{"formula": "monoclinic ZrO2", "sg": "P21/c", "case": "Al on Zr's site next to Hf on Zr's site, charge -1, atom: Hf with 7 O at 2.04 to 2.25 Å, part of the defect", "xc": "PBEsol ΔSCF on r²SCAN geometries", "remark": "such values missed their lab check, which had only other elements; the frozen core may make Hf's shifts 10 to 20% too large", "core-level Hf 4f binding-energy shift (relative to Hf on Zr's site at charge 0) [eV]": -0.24}
{"formula": "m-HfO2(001)/a-SiO2 heterostructure", "case": "Hf atom (bonded to 5 O at 1.97 to 2.29 Å; 1.9 Å from the defect's centre; 1.1 Å into the monoclinic HfO2 from the interface) at an O vacancy (charge +1; spin moment 1 μB; 0.7 Å into the monoclinic HfO2 from the interface) in a stack", "xc": "r²SCAN ΔSCF on HSE06 geometries", "remark": "atoms' shifts narrowly missed their lab check; one small model of the interface; the mean of any spin-split line; the frozen core made Hf's shifts 21% too large in test molecules", "core-level Hf 4f binding-energy shift (relative to the mean line inside the monoclinic HfO2 without the defect) [eV]": 0.14}
{"formula": "amorphous HfO2 on monolayer WS2", "case": "Hf atom (bonded to 6 O at 2.00 to 2.43 Å and 1 Cl at 2.44 Å; bonded to the added Cl; 2.6 Å into the amorphous HfO2 from the interface) at an O dangling bond (backed by two Hf) with Cl in place of the O (charge 0; 1.0 Å into the amorphous HfO2 from the interface) in a stack", "xc": "HSE06 ΔSCF on HSE06+D3(BJ) geometries", "remark": "atoms' shifts narrowly missed their lab check; one small model of the interface; the frozen core made Hf's shifts 21% too large in test molecules", "core-level Hf 4f binding-energy shift (relative to the mean line inside the amorphous HfO2 without the defect) [eV]": -0.31}
{"formula": "HfO2 on Si(001)", "case": "Hf atom (bonded to 5 O at 1.96 to 2.17 Å and 1 Si at 3.08 Å; 1.9 Å from the defect's centre; 2.1 Å into the amorphous HfO2 from the interface) at an O vacancy (charge 0; 1.0 Å into the amorphous HfO2 from the interface) in a stack", "xc": "HSE06 ΔSCF", "remark": "atoms' shifts narrowly missed their lab check; one small model of the interface; the frozen core made Hf's shifts 21% too large in test molecules", "core-level Hf 4f binding-energy shift (relative to the mean line inside the amorphous HfO2 without the defect) [eV]": -0.04}